Calculated properties

Compound	Symmetry	System	Method	Remark	Result
Sn2Pb3MgSe6	P3m1, #156	-	r2SCAN	-	single-crystal elastic constant C33 84.47 GPa; single-crystal elastic constant C44 41.79 GPa; isotropic Poisson ratio (VRH) 0.273; aggregate compressional wave velocity VP 3.677 km s⁻¹; transverse wave speed cT in a polycrystalline solid 2.056 km s⁻¹; Debye temperature from elastic wave velocities 226.4 K
Al6Ni4CoIr	I4mm, #107	-	PBEsol	-	single-crystal elastic constant C33 245.7 GPa; single-crystal elastic constant C44 133.1 GPa; isotropic Poisson ratio (VRH) 0.309; aggregate compressional wave velocity VP 6.284 km s⁻¹; transverse wave speed cT in a polycrystalline solid 3.304 km s⁻¹; Debye temperature from elastic wave velocities 480.6 K
GaNbHfC	P-6m2, #187	-	PBEsol	-	single-crystal elastic constant C33 275.6 GPa; single-crystal elastic constant C44 128.2 GPa; isotropic Poisson ratio (VRH) 0.242; aggregate compressional wave velocity VP 5.687 km s⁻¹; transverse wave speed cT in a polycrystalline solid 3.320 km s⁻¹; Debye temperature from elastic wave velocities 445.4 K
AgGaSe2	P42/m	on the lattice of AgAlSe2	PBEsol	-	single-crystal elastic constant C33 42.15 GPa; single-crystal elastic constant C44 0.66 GPa; isotropic Poisson ratio (VRH) 0.367
SnTi2MoS8	P3m1, #156	-	rVV10	-	single-crystal elastic constant C33 45.16 GPa; single-crystal elastic constant C44 7.17 GPa; isotropic Poisson ratio (VRH) 0.273
Al6Ga2Ir	P-62m, #189	-	r2SCAN	-	single-crystal elastic constant C33 102.3 GPa; single-crystal elastic constant C44 34.46 GPa; isotropic Poisson ratio (VRH) 0.302; aggregate compressional wave velocity VP 5.165 km s⁻¹; transverse wave speed cT in a polycrystalline solid 2.751 km s⁻¹; Debye temperature from elastic wave velocities 359.9 K
PdBa2S	R-3m, #166	-	r2SCAN	-	single-crystal elastic constant C33 61.09 GPa; single-crystal elastic constant C44 24.41 GPa; isotropic Poisson ratio (VRH) 0.275; aggregate compressional wave velocity VP 3.524 km s⁻¹; transverse wave speed cT in a polycrystalline solid 1.962 km s⁻¹; Debye temperature from elastic wave velocities 201.2 K
K2NbVS4	P-6m2	-	r2SCAN	-	single-crystal elastic constant C33 172.8 GPa; single-crystal elastic constant C44 45.92 GPa; isotropic Poisson ratio (VRH) 0.231; aggregate compressional wave velocity VP 6.162 km s⁻¹; transverse wave speed cT in a polycrystalline solid 3.646 km s⁻¹; Debye temperature from elastic wave velocities 447.5 K
SnZnCl6	R-3, #148	-	PBEsol	-	single-crystal elastic constant C33 70.77 GPa; single-crystal elastic constant C44 21.53 GPa; isotropic Poisson ratio (VRH) 0.243; aggregate compressional wave velocity VP 3.848 km s⁻¹; transverse wave speed cT in a polycrystalline solid 2.241 km s⁻¹; Debye temperature from elastic wave velocities 261.4 K
PtNiRu2Si2	P4/mmm, #123	-	optB86b-vdW	-	single-crystal elastic constant C33 364.1 GPa; single-crystal elastic constant C44 101.2 GPa; isotropic Poisson ratio (VRH) 0.321; aggregate compressional wave velocity VP 5.676 km s⁻¹; transverse wave speed cT in a polycrystalline solid 2.912 km s⁻¹; Debye temperature from elastic wave velocities 414.2 K
ZrHfSiP	P-6m2, #187	-	r2SCAN	-	single-crystal elastic constant C33 238.2 GPa; single-crystal elastic constant C44 116.5 GPa; isotropic Poisson ratio (VRH) 0.285; aggregate compressional wave velocity VP 5.485 km s⁻¹; transverse wave speed cT in a polycrystalline solid 3.009 km s⁻¹; Debye temperature from elastic wave velocities 373.5 K
Mg4SSe2Te	I-42m, #121	-	PBEsol	-	single-crystal elastic constant C33 56.92 GPa; single-crystal elastic constant C44 22.18 GPa; isotropic Poisson ratio (VRH) 0.358; aggregate compressional wave velocity VP 4.554 km s⁻¹; transverse wave speed cT in a polycrystalline solid 2.140 km s⁻¹; Debye temperature from elastic wave velocities 239.8 K
Al4RhRu2	R-3m, #166	-	r2SCAN	-	single-crystal elastic constant C33 296.0 GPa; single-crystal elastic constant C44 47.99 GPa; isotropic Poisson ratio (VRH) 0.324; aggregate compressional wave velocity VP 6.298 km s⁻¹; transverse wave speed cT in a polycrystalline solid 3.212 km s⁻¹; Debye temperature from elastic wave velocities 437.9 K
Ga3La4	R-3, #148	-	PBEsol	-	single-crystal elastic constant C33 69.94 GPa; single-crystal elastic constant C44 9.09 GPa; isotropic Poisson ratio (VRH) 0.390; aggregate compressional wave velocity VP 3.044 km s⁻¹; transverse wave speed cT in a polycrystalline solid 1.291 km s⁻¹; Debye temperature from elastic wave velocities 146.1 K
ordered Ga0.5Al0.5Se	P-6m2, #187	in the GaAlTe2 lattice	r2SCAN+D3(BJ)	-	single-crystal elastic constant C33 2.34 GPa; single-crystal elastic constant C44 5.38 GPa; isotropic Poisson ratio (VRH) 0.029
Zr2Ti2O	P4/mmm, #123	in the Hf2Zr2O lattice	PBEsol	-	single-crystal elastic constant C33 108.3 GPa; single-crystal elastic constant C44 67.97 GPa; isotropic Poisson ratio (VRH) 0.251; aggregate compressional wave velocity VP 5.594 km s⁻¹; transverse wave speed cT in a polycrystalline solid 3.227 km s⁻¹; Debye temperature from elastic wave velocities 407.9 K
Zr2SnSrO6	R3, #146	-	r2SCAN	-	single-crystal elastic constant C33 65.06 GPa; single-crystal elastic constant C44 30.96 GPa; isotropic Poisson ratio (VRH) 0.299; aggregate compressional wave velocity VP 4.940 km s⁻¹; transverse wave speed cT in a polycrystalline solid 2.643 km s⁻¹; Debye temperature from elastic wave velocities 349.3 K
HfTaAl	P63/mmc	-	r2SCAN	-	single-crystal elastic constant C33 337.0 GPa; single-crystal elastic constant C44 66.56 GPa; isotropic Poisson ratio (VRH) 0.273; aggregate compressional wave velocity VP 4.710 km s⁻¹; transverse wave speed cT in a polycrystalline solid 2.632 km s⁻¹; Debye temperature from elastic wave velocities 331.8 K
InAlSi2Te6	P312, #149	-	HSE06+D3	-	single-crystal elastic constant C33 18.63 GPa; single-crystal elastic constant C44 5.13 GPa; isotropic Poisson ratio (VRH) 0.241
Al3NO7	R3m, #160	-	r2SCAN	-	single-crystal elastic constant C33 250.9 GPa; single-crystal elastic constant C44 67.55 GPa; isotropic Poisson ratio (VRH) 0.281; aggregate compressional wave velocity VP 8.755 km s⁻¹; transverse wave speed cT in a polycrystalline solid 4.834 km s⁻¹; Debye temperature from elastic wave velocities 738.5 K
HfScAs	P4/nmm, #129	in the ScHfSb lattice	r2SCAN	-	single-crystal elastic constant C33 116.7 GPa; single-crystal elastic constant C44 42.45 GPa; isotropic Poisson ratio (VRH) 0.221; aggregate compressional wave velocity VP 3.877 km s⁻¹; transverse wave speed cT in a polycrystalline solid 2.321 km s⁻¹; Debye temperature from elastic wave velocities 269.4 K
Li2CsCl3	P-4m2, #115	in the CsLi2Br3 lattice	HSE06	-	single-crystal elastic constant C33 16.89 GPa; single-crystal elastic constant C44 4.63 GPa; isotropic Poisson ratio (VRH) 0.228; aggregate compressional wave velocity VP 2.693 km s⁻¹; transverse wave speed cT in a polycrystalline solid 1.599 km s⁻¹; Debye temperature from elastic wave velocities 169.0 K
V3Ag2	I4/mmm	on the lattice of Ti3Ag2	PBEsol	-	single-crystal elastic constant C33 76.62 GPa; single-crystal elastic constant C44 39.58 GPa; isotropic Poisson ratio (VRH) 0.293; aggregate compressional wave velocity VP 3.933 km s⁻¹; transverse wave speed cT in a polycrystalline solid 2.129 km s⁻¹; Debye temperature from elastic wave velocities 278.1 K
NbKSe2	P63/mmc, #194	-	SG4	-	single-crystal elastic constant C33 132.2 GPa; single-crystal elastic constant C44 39.21 GPa; isotropic Poisson ratio (VRH) 0.235; aggregate compressional wave velocity VP 4.677 km s⁻¹; transverse wave speed cT in a polycrystalline solid 2.753 km s⁻¹; Debye temperature from elastic wave velocities 323.6 K
RbCsBr2Cl4	R-3m, #166	-	HSE06	-	single-crystal elastic constant C33 27.84 GPa; single-crystal elastic constant C44 4.13 GPa; isotropic Poisson ratio (VRH) 0.313; aggregate compressional wave velocity VP 2.213 km s⁻¹; transverse wave speed cT in a polycrystalline solid 1.154 km s⁻¹; Debye temperature from elastic wave velocities 118.9 K
Mo8Hf	I4/mmm, #139	-	PBEsol	-	single-crystal elastic constant C33 451.7 GPa; single-crystal elastic constant C44 97.31 GPa; isotropic Poisson ratio (VRH) 0.304; aggregate compressional wave velocity VP 6.040 km s⁻¹; transverse wave speed cT in a polycrystalline solid 3.206 km s⁻¹; Debye temperature from elastic wave velocities 425.1 K
RhW5	P4/mmm, #123	in the Cr5Rh lattice	r2SCAN	-	single-crystal elastic constant C33 704.5 GPa; single-crystal elastic constant C44 232.2 GPa; isotropic Poisson ratio (VRH) 0.362; aggregate compressional wave velocity VP 6.201 km s⁻¹; transverse wave speed cT in a polycrystalline solid 2.885 km s⁻¹; Debye temperature from elastic wave velocities 409.0 K
TiOF2	P4/mmm, #123	-	PBEsol	doubtful: two programs disagree under PBEsol	single-crystal elastic constant C33 520.7 GPa
CaTiCl6	R-3	-	LDA	-	single-crystal elastic constant C33 57.19 GPa; single-crystal elastic constant C44 21.79 GPa; isotropic Poisson ratio (VRH) 0.309; aggregate compressional wave velocity VP 4.520 km s⁻¹; transverse wave speed cT in a polycrystalline solid 2.376 km s⁻¹; Debye temperature from elastic wave velocities 280.3 K
Rh2SrS6	P-31m, #162	-	PBEsol	-	single-crystal elastic constant C33 122.6 GPa; single-crystal elastic constant C44 17.77 GPa; isotropic Poisson ratio (VRH) 0.382; aggregate compressional wave velocity VP 5.180 km s⁻¹; transverse wave speed cT in a polycrystalline solid 2.261 km s⁻¹; Debye temperature from elastic wave velocities 283.3 K
Al3CuP2Se2	P-4m2, #115	-	vdW-DF-cx	-	single-crystal elastic constant C33 103.1 GPa; single-crystal elastic constant C44 41.70 GPa; isotropic Poisson ratio (VRH) 0.309; aggregate compressional wave velocity VP 5.846 km s⁻¹; transverse wave speed cT in a polycrystalline solid 3.075 km s⁻¹; Debye temperature from elastic wave velocities 368.0 K
Ga3CdCa	I-4m2, #119	-	PBEsol	-	single-crystal elastic constant C33 130.7 GPa; single-crystal elastic constant C44 35.22 GPa; isotropic Poisson ratio (VRH) 0.262; aggregate compressional wave velocity VP 4.159 km s⁻¹; transverse wave speed cT in a polycrystalline solid 2.362 km s⁻¹; Debye temperature from elastic wave velocities 285.8 K